crystal & symmetry & functional & result \\
\hline
C8H4Cu3IN8 & C2/m, No. 12 & r2SCAN+rVV10 shifted to the HSE06 gap & refractive index at long wavelengths 2.08; electronic permittivity 4.32; refractive index at 589 nm 2.17; birefringence at long wavelengths 0.374; birefringence at 589 nm 0.430; Abbe number 15 \\
Sr2AlO4 & I4/mmm, No. 139 & r²SCAN & field gradient Vzz (Sr) -2.01 ×10²¹ V/m²; field gradient's asymmetry (Sr) 0.00; quadrupole coupling size (Sr) 14.8 MHz; highest NQR line (Sr) 2.47 MHz; field gradient Vzz (Al) -0.39 ×10²¹ V/m²; field gradient's asymmetry (Al) 0.00 \\